Calculated properties

Calculations on monoclinic TiPtPd2Si4 (space group Pm) with GGA-PBEsol yield an average DOS within approximately ±0.2 eV of the Fermi level of 0.505 states/eV per atom.
Calculations on Cu2AuAg (space group Pmm2) (-1% biaxial strain in the (001) plane) with PBE+D3 yield an average DOS within approximately ±0.2 eV of the Fermi level of 0.276 states/eV per atom and a mean Fermi velocity ⟨v_F⟩ of 9.591 10⁵ m/s.